First-principles data

At the r²SCAN+rVV10 level, H2O adsorbed on bare Ru(10-10) (coverage 1.09 per nm², intact) shows a shortest O(adsorbate)-Ru(surface) bond length of 2.25 Å and a largest change in O–H bond distance upon adsorption of 0.007 Å.